Calculated properties

formula  case  method  remark  result
α-cristobalite SiO2(101) with 4.9 single silanols per nm²  band of the O-H stretch of OH bonded to Si (3 modes per cell) at the reacting site before the step O-H* + Si(nPr)(OMe)3 → O-Si(nPr)(OMe)2* + MeOH, 1.6 nm² cell  PBEsol  not checked against measurements; rough, from few k-points  infrared intensity (per cell, summed over both in-plane directions) 1200 km/mol
otherwise H-passivated Si(001)-(2×1) surface  band of the Ge-O stretch of OH bonded to Ge (one mode per cell) at the reacting site after the step H2O(g) → OH* + H* (at the two atoms of one dimer (bare Ge and bare Ge)), cell area 2.4 nm²  rev-vdW-DF2  not checked against measurements; the product may have lower forms  infrared intensity (per cell, field normal to the surface) 24 km/mol